Calculated properties

MgW2O6 (Pmn21), Ca substituting for Mg, 1 in 4; OFR2; N(E) within ~0.4 eV of EF 0.287 states/eV per atom
Zr2S (Cmcm); HISS (remark: doubtful: the average over energy may be far from the value at the Fermi level itself, and can even change the other way); N(E) within ~0.4 eV of EF 0.323 states/eV per atom
Ca6RhPt (P-31c), Pt_Rh×, 32-atom cell; DFT-HSE06; N(E) within ~0.4 eV of EF 0.468 states/eV per atom
MgNi2Cu3 (R-3m); BEEF-vdW; N(E) within ~0.4 eV of EF 0.639 states/eV per atom
Ti2CoAl2 (I4mm), neutral Ti-on-Co antisite, 25-atom cell; DFT-HSE06; N(E) within ~0.4 eV of EF 0.530 states/eV per atom
iron tetraboride (Pnnm); DFT-r2SCAN; N(E) within ~0.4 eV of EF 0.325 states/eV per atom
PdCuZn2 (P4/mmm), neutral Cu-on-Zn antisite, 32-atom cell; DFT-r2SCAN; N(E) within ~0.4 eV of EF 0.320 states/eV per atom
Si11C (P3m1), As substituting for Si (site 4 of 11), 2.27% As; DFT (LDA); N(E) within ~0.4 eV of EF 0.117 states/eV per atom
TaNb3Ni4Pt4 (Pmm2); MS-PBEl; N(E) within ~0.4 eV of EF 0.654 states/eV per atom
rock-salt indium arsenide, Si_In, 12.5% Si; DFT-HSE06; N(E) within ~0.4 eV of EF 0.390 states/eV per atom
TiPt2Se3Te3 (P3m1); r²SCAN+D3(BJ)-ATM; N(E) within ~0.4 eV of EF 0.387 states/eV per atom; spin polarisation near the Fermi level 37.95 %; maximum atom-resolved spin moment 0.366 μB
ordered Ta0.4Nb0.6 (Fmmm); DFT-PBEsol; N(E) within ~0.4 eV of EF 1.371 states/eV per atom